- Cl/Si(001)-(2×1), Cl-covered everywhere but the reaction site, reaction SiH2Cl2(g) → SiH2Cl* + Cl* (dissociative adsorption) at the two atoms of one dimer (bare Si and bare Si), 2.36 nm² surface cell: transition-state theory on rev-vdW-DF2//r²SCAN+rVV10 (remark: r2SCAN+rVV10 missed its lab check on barriers) log10 k (s⁻¹) for barrier crossing from the adsorbed state, 800 °C 11.6, log10 k (s⁻¹) for barrier crossing from the adsorbed state, 1000 °C 11.7